Ba2Ag3InGa4 (P-4m2) by r²SCAN => states at the Fermi level per eV per atom of its element (Ba 5d) 0.62, states at the Fermi level per eV per atom of its element (Ag 4d) 0.074, states at the Fermi level per eV per atom of its element (In 5s) 0.018, states at the Fermi level per eV per atom of its element (In 5p) 0.26, states at the Fermi level per eV per atom of its element (Ga 4s) 0.047, states at the Fermi level per eV per atom of its element (Ga 4p) 0.67
GdOF (gadolinium oxyfluoride) (R-3m) by r²SCAN => hole mass (in the ab plane) 2.1 m_e
Rh(SO4)F (P-1) by r²SCAN => electrons per atom (filled shells, F 2p) 5.5, band centre from the valence band top (filled shells, F 2p) -4.87 eV
In2PbSrI6 (R3) by r2SCAN+rVV10 => mean Bader basin volume (Sr) 20.7 Å³, mean Bader basin volume (Pb) 27.0 Å³, mean Bader basin volume (In) 33.8 Å³, mean Bader basin volume (I) 54.4 Å³